First-principles data

- intermetallic LaZn<sub>12</sub> [I4/mmm]: r2SCAN colour CIELAB (L*) 88, colour CIELAB (a*) -2, colour CIELAB (b*) -1, colour CIELAB (C*) 2